Calculations on the Al_Ru–S_Ru defect pair in Ru (ruthenium) in P6_3/mmc (96-site supercell, 3.08 Å apart, on lattice sites 2.65 Å apart, sharing 2 host neighbours) with PBEsol on rescaled r2SCAN geometries (remark: the same calculation in r2SCAN missed its lab check on indium's pairs in Cu and Ag; the interaction reaches far, so further shells and periodic images may matter) yield a binding energy (positive if they attract) of 0.332 eV.
Calculations on the Al-P pair (Al on Mo's site and P on Mo's site) in Mo in Im-3m (108-site supercell) with PBEsol on rescaled r2SCAN geometries (remark: the same calculation in r2SCAN missed its lab check on indium's pairs in Cu and Ag; may not be converged with the k-mesh) yield a binding energy (of the most stable configuration found, positive if they attract) of 0.031 eV.